Q: What does vdW-DF2 give for tetragonal Mn2B in I4/mcm?
A: The formation energy is -0.3 eV/atom.
In the lab, it shows a formation enthalpy of -91.6 kJ/mol (tetragonal, 298 K).

Q: What does PBE0 give for SrCu2O2 in I41/amd?
A: The formation energy is -1.5 eV/atom.